optB88-vdW//rev-vdW-DF2 gives the reaction Rh(EtCp)(CO)2(g) + 16 H2O(g) → Rh(s) + 9 CO2(g) + 41/2 H2(g) (remark: this method missed its lab check, putting depositions too far uphill) an electronic reaction energy of 5.80 eV, a reaction free energy with each gas at 1 bar (200 °C) of -3.96 eV, a reaction free energy with each gas at 1 bar (300 °C) of -5.24 eV and a reaction free energy with each gas at 1 bar (400 °C) of -6.58 eV.
RPBE//rev-vdW-DF2 gives the reaction Ir(MeCp)(chd)(g) → Ir(s) + 33/4 C(s) + 15/4 CH4(g) (chd: 1,3-cyclohexadiene) (remark: this method missed its lab check, putting depositions too far uphill) an electronic reaction energy of -4.45 eV, a reaction free energy with each gas at 1 bar (200 °C) of -6.23 eV, a reaction free energy with each gas at 1 bar (300 °C) of -6.56 eV and a reaction free energy with each gas at 1 bar (400 °C) of -6.87 eV.
RPBE//rev-vdW-DF2 gives the reaction Ru(PhEt)(chd)(g) + 14 O2(g) → Ru(s) + 14 CO2(g) + 9 H2(g) (PhEt: ethylbenzene, chd: 1,3-cyclohexadiene) (remark: this method missed its lab check, putting depositions too far uphill) an electronic reaction energy of -54.71 eV, a reaction free energy with each gas at 1 bar (200 °C) of -60.34 eV, a reaction free energy with each gas at 1 bar (300 °C) of -61.26 eV and a reaction free energy with each gas at 1 bar (400 °C) of -62.20 eV.
optB88-vdW//rev-vdW-DF2 predicts that the reaction NbI5(g) + 13/4 SiH3N(CH3)2(g) → NbSi2(s) + 5/4 SiI4(g) + 13/4 CH3NCH2(g) + 13/2 H2(g) (remark: this method missed its lab check, putting depositions too far uphill) has an electronic reaction energy of 3.36 eV, a reaction free energy with each gas at 1 bar (200 °C) of -1.23 eV, a reaction free energy with each gas at 1 bar (300 °C) of -2.02 eV and a reaction free energy with each gas at 1 bar (400 °C) of -2.83 eV.